| Formula | Space group | System | Method | Net spin moment of the cell [μB] | Largest spin moment on one atom [μB] |
|---|---|---|---|---|---|
| SrCaO2 | R-3m | N substituting for O, 1 in 14 | DFT (PBE) | 1 | 0.914 |
| beta-cristobalite SiO2 | I-42d | N substituting for O, 1 in 16 | DFT (PBE) | 1 | 0.514 |